[BEEF-vdW on rescaled rev-vdW-DF2 geometries] C in-diffusion at Rh(211) (stepped surface), 1.4 C atoms/nm², from its most stable site up to 2.15 Å deep to that 2.15 to 4.3 Å deep (remark: the same calculation in rev-vdW-DF2 missed its lab check): overall classical barrier height (ZPE excluded) = 1.85 eV
[PBEsol on r2SCAN geometries] P at an Ta site in a-Ta50C25N25, mean over sites (remark: not checked against measurements; a learned potential made the glass; some hops differ from the host atom's; only 2 sites gave a value; sites were chosen for an easy hop of the host's atom): solute–vacancy binding energy for an adjacent Ta vacancy (positive = attraction) = -0.27 eV, difference in vacancy-mediated diffusion activation energy from Ta self-diffusion, taken as barrier difference less vacancy binding energy = 0.04 eV
[PBEsol on HSE06 geometries] a-HfO2-coated a-InGaZn4O7, O vacancy (charge +2; 2.0 Å into the amorphous InGaZn4O7 from the interface; nearest its centre are O at 0.8 Å, Ga at 1.8 Å and Zn at 2.1 Å) in a stack (remark: atoms' shifts narrowly missed their lab check; one small model of the interface; includes a wider rearrangement of the stack; atoms move off their sites): defect-induced O 1s core-level binding-energy shift without final-state effects, for an individual atom 0.8 Å from the defect centre = 0.09 eV, defect-induced Ga 2p core-level binding-energy shift without final-state effects, for an individual atom 1.8 Å from the defect centre = 0.89 eV, defect-induced Zn 2p core-level binding-energy shift without final-state effects, for an individual atom 2.1 Å from the defect centre = 0.24 eV, defect-induced Zn 2p core-level binding-energy shift without final-state effects, for an individual atom 2.5 Å from the defect centre = -0.44 eV, defect-induced O 1s core-level binding-energy shift without final-state effects, for an individual atom 2.7 Å from the defect centre = 0.58 eV, defect-induced Zn 2p core-level binding-energy shift without final-state effects, for an individual atom 2.7 Å from the defect centre = 0.41 eV
[LAK on r2SCAN geometries] amorphous In-Ga oxide (In:Ga = 1:1), metal with a share of the trapped electrons at an O vacancy (charge 0) (remark: such values missed their lab check; a learned potential made the glass; some sites may ionize in a larger cell; some sites aren't minima in HSE06; some sites include a lasting rearrangement of the glass): average magnitude of C_Q(⁷¹Ga) over 30 such Ga sites = 19.5 MHz, min abs(C_Q) of ⁷¹Ga for 30 sites with Ga as that atom = 8.8 MHz, largest magnitude of the ⁷¹Ga quadrupole coupling constant C_Q over 30 sites where the metal is Ga = 40.0 MHz, SD (1σ) of absolute ⁷¹Ga C_Q values (30 Ga sites) = 5.8 MHz, mean absolute ⁷¹Ga quadrupolar coupling constant C_Q for the 24 GaO_3 sites = 20.2 MHz, mean absolute ⁷¹Ga quadrupolar coupling constant C_Q for the 6 GaO_4 sites = 16.7 MHz
[ωB97X-D3(BJ)] transition state of the gas-phase protolysis Ti(CH3)2Cp2 + CH3OH → Ti(CH3O)(CH3)Cp2 + CH4, singlet path: magnitude of the imaginary wavenumber = 874 cm^-1, Ti–H bond length (additional bond between the reactants) = 2.07 Å, Mayer bond index of the additional Ti–H bond joining the two reactants = 0.13, q_Hirshfeld (first reactant fragment) = 0.05 e
[r2SCAN+rVV10] one Si atom on free-standing graphene with a single C vacancy whose 3 rim atoms are replaced by N (remark: r2SCAN+rVV10 missed the one such barrier measured; only between two bound sites, not for getting free; leaving the opening costs more): barrier to cross the sheet from the site where it first adsorbs = 3.18 eV
[r2SCAN ΔSCF] ordered Hf0.5Zr0.5O2 in Pc, fluorine-yttrium pair (F_O–Y_Zr), polar orthorhombic phase, Hf and Zr in alternate (001) planes, charge -2, on the O site with 2 Zr at 2.04 to 2.16 Å and 1 Hf at 2.13 Å, atom: Zr with 6 O at 2.10 to 2.42 Å and 1 F at 2.32 Å, 2.3 Å from the defect (remark: such values missed their lab check, which had only other elements): Zr 3d core-electron binding energy shift (ΔCEBE) relative to the pristine lattice = -2.09 eV, Zr 3d initial-state CLS vs. defect-free bulk = -1.07 eV, screening contribution to the Zr 3d binding-energy shift with respect to the pristine crystal = -1.02 eV
[ωB97M-V//r2SCAN+rVV10] chlorine-passivated germanium (001) surface with 2×1 periodicity, reaction GeH4(g) + Cl* → GeH3* + HCl(g) (exchange with a surface group; the two bonds swap partners) at a surface Sn atom next to Ge, 2.56 nm² cell (remark: not checked against measurements): activation barrier relative to the adsorbed state = 1.69 eV, transition-state energy relative to the separated reactants = 1.45 eV, reverse reaction barrier relative to the adsorbed product state = 1.63 eV, energetic span of the reaction path, desorption included (largest rise from any state to a later one) = 1.69 eV
[RPBE] diffusion of the interstitial F along the coincidence interface of Al3Sc(111) with Ti-terminated TiN(111), matched at 1:4 surface cells, rotated by 0°, TiN strained by -3.4% and -3.4% (remark: the same calculation in r2SCAN missed its lab check; an idealized interface): ΔE_seg (reference: same defect in bulk Al3Sc, negative = segregation favored) = -0.43 eV
[r2SCAN+rVV10] Mo(110) with no preadsorbed species, gain peak (mostly the C-H stretch of CH3 bonded to three Mo) in the infrared difference spectrum (after less before, reacting groups only, field normal to the surface, 20 cm-1 line width) of the step InMe3 → InMe2* + Me*, 1.1 nm² cell (remark: not checked against measurements; the product may have lower forms): height-matched single-line IR intensity gained per simulation cell = 1.0 km/mol
[r2SCAN with semicore states] amorphous In2O3, O atom (bonded to 3 In at 2.04 to 2.11 Å) (the higher in coupling of 2 such), defect-free, quenched sample 5 (remark: such values missed their lab check; a learned potential made the glass): nuclear quadrupole coupling constant C_Q of ¹⁷O = 5.32 MHz
[PBEsol on HSE06 geometries] Si4O5N2 on Si(001), regular Si-Si bond with added F (charge +1; 0.9 Å into the Si from the interface; nearest its centre are F at 0.4 Å, Si at 1.8 Å and Si at 2.0 Å) in a stack (remark: atoms' shifts narrowly missed their lab check; one small model of the interface): defect-induced initial-state Si 2p binding-energy shift for one atom 3.1 Å from the defect center (higher-valued of 2 site types at that distance) = 0.45 eV, defect-induced O 1s core-level binding-energy shift without final-state effects, for an individual atom 3.2 Å from the defect centre = 0.24 eV, mean initial-state Si 2p core-electron binding energy shift (ΔCEBE) induced by the defect on 2 atoms lying 3.4 Å from its centre = 0.45 eV, defect-induced O 1s core-level binding-energy shift without final-state effects, for an individual atom 3.9 Å from the defect centre = 0.42 eV, mean initial-state Si 2p core-electron binding energy shift (ΔCEBE) induced by the defect on 2 atoms lying 3.9 Å from its centre = 0.38 eV, defect-induced Si 2p core-level binding-energy shift without final-state effects, for an individual atom 4.0 Å from the defect centre = 0.37 eV
[LAK on r2SCAN geometries] amorphous phase of In-Ga-Zn-O with 2:1:1 cation stoichiometry, In atom (neighbours O at 2.07, 2.11, 2.11, 2.18 and 2.31 Å; nearest metal In at 3.27 Å; 2.18 Å from the defect) at an O vacancy (charge +2; the missing O was bonded to 3 In and 1 Zn; nearest metals In at 2.2 Å, In at 2.4 Å, In at 2.4 Å, Zn at 2.9 Å and Ga at 3.5 Å) (remark: such values missed their lab check, which had only other elements; a learned potential made the glass; includes a lasting rearrangement of the glass): QCC C_Q for In-115 = -268 MHz, η (EFG) = 0.73
[DFT-PBEsol] Ag in Fm-3m, in shear on (111) along [-1-12], other stresses relaxed (remark: the same calculation in r2SCAN missed its lab check; in r2SCAN an instability sets in before the peak): theoretical shear strength at the first true-stress peak = 5.51 GPa
[HISS] Ge dangling bond with three Ge back-bonds in the near-interface region of Ge(111) covered by GeO2, 0.8 Å into the Ge from interface 2 (remark: one site in one model; shallow levels aren't counted): ground-state charge state in the p-type limit (EF at the Ge VBM) = 0.00 e, equilibrium defect charge for the Fermi level at EC of Ge = -1 e
[B3LYP-D4/C-PCM] the first transition state in the aqueous cleavage of the Al-P bond of AlCl2(H2O)-PH2 (a cluster model of AlP) by water, 3 further explicit waters, in pure water, hydrolysis; at this point: H transfer: Al(central)–P(leaving) bond length = 2.377 Å, magnitude of the imaginary wavenumber = 1137 cm^-1